Calculated properties

Crystal, Case, Theory, Remark, Binding energy offset of the yttrium 3d5/2 photoemission peak from the substrate's own peak [eV]
"fluorinated bixbyite Y2O3(111), with 3.1 bridging F per nm²", surface Y atom (bonded to 4 O and 2 F; 1.0 Å below the surface's top heavy atom; one of 3 alike), PBEsol ΔSCF on r2SCAN+rVV10 geometries, "its lab check passed, but had no case like this; less sure for a transition metal in a compound", 0.72